Computed values

Crystal	Space group	Case	Functional	Formation energy [eV/atom]
ZnInGaSe3Te	P1	P1 ordering, 67% unlike pairs	r2SCAN meta-GGA	-0.67
Y3Au2Ag3	P-62m	-	r2SCAN meta-GGA	-0.60
TlSe-type InGaTe2	I4/mcm	-	vdW-DF-cx	-0.32
HgInPS	R3m	-	PET-OMat-S (machine-learned potential)	-0.22